Simulation summary

According to DFT (r2SCAN), tetragonal Ga<sub>15</sub>InMg<sub>4</sub> [P4/mmm] has a plasma energy of 8.41 eV, a square root of the mean-square Fermi velocity of 12.1 ×10⁵ m/s, a bulk resistivity × electron mean free path of 8.88 ×10⁻¹⁶ Ω m², a plasma frequency along the direction where it is lowest of 7.78 eV, a largest principal plasma frequency of 8.71 eV and a ρλ product along the best axis of 8.33 ×10⁻¹⁶ Ω m². At the DFT (r2SCAN) level, tetragonal Ru<sub>2</sub>CaGeSi [I4mm] shows a volume-normalized absorption cross section of a small nanosphere in water (400–700 nm) of 17 μm²/μm³ and a volume-normalized absorption cross section of a small nanosphere in water (700–1350 nm) of 6.5 μm²/μm³. At the r²SCAN+rVV10 level, trigonal Bi<sub>2</sub>Pb<sub>2</sub>Se<sub>2</sub>S<sub>3</sub> [P-3m1] shows a conduction-band effective mass of 0.22 m_0. According to r²SCAN+rVV10, Ce2H2I3Cl [P3m1] has a Cl-site V<sub>zz</sub> of -0.57 ×10²¹ V/m², a Cl-site field-gradient asymmetry parameter of 0.08, a modulus of the chlorine nuclear quadrupole coupling e²Qq/h of 1.14 MHz and a highest-frequency Cl NQR line of 0.569 MHz. At the DFT (r2SCAN) level, tetragonal CeLi<sub>2</sub>PN [I4/mcm] shows a minimum Li–N interatomic distance of 2.21 Å, a minimum Ce–N interatomic distance of 2.22 Å and a minimum Li–P interatomic distance of 2.62 Å. At the DFT (r2SCAN) level, tetragonal GaAu<sub>2</sub>Ba<sub>5</sub> [I4/mcm] shows a shortest Au–Au bond length of 3.00 Å, a minimum Ba–Au interatomic distance of 3.45 Å and a minimum Ba–Ga interatomic distance of 3.70 Å. At the hybrid DFT (HSE06) level, monoclinic SmPmNa<sub>2</sub>S<sub>4</sub> [P2/m] (remark: 4f levels left out) shows a calculated lowest direct bandgap of 3.10 eV. At the DFT (r2SCAN) level, tetragonal Cu<sub>5</sub>Ni<sub>4</sub> [I4/mmm] shows an average Bader volume per Ni atom of 11.0 Å3 and an average Bader volume per Cu atom of 11.0 Å3. According to DFT (r2SCAN), tetragonal AlTa<sub>5</sub>Si<sub>2</sub> [I4/mcm] has an E<sub>form</sub> of -0.59 eV per atom. At the r²SCAN+U level, triclinic Sn<sub>2</sub>NpKCl<sub>8</sub> [P-1] shows a V/N of 32.3 Å³ per atom. According to DFT (r2SCAN), Sr2NiCu3As4 [P-4m2] has a minimum Cu–As interatomic distance of 2.47 Å, a minimum Ni–As interatomic distance of 2.48 Å and a minimum Sr–Ni interatomic distance of 3.24 Å. At the DFT (r2SCAN) level, tetragonal PdNiMn<sub>6</sub>N<sub>2</sub> [P4/mmm] shows an ε′(633 nm) of 3.3 and an ε″(633 nm) of 18.